Computed values

Calculations on nickel arsenate (P-1, triclinic) with r²SCAN+U shifted to the HSE06 gap yield an index of refraction at 589 nm for light polarized 30° from the c-axis of 1.93, a refractive index n at 62° from [010] (λ = 589 nm) of 1.97 and an index of refraction at 25° to the a-axis for a wavelength of 589 nm of 2.02.

With r²SCAN shifted to the HSE06 gap, we obtain for Cu2ZrTeSe2 (C2/m) an index of refraction along b at a wavelength of 589 nm of 3.45, an index of refraction at 589 nm for light polarized 40° from the c-axis of 3.72 and an index of refraction at 31° to the a-axis for a wavelength of 589 nm of 4.00.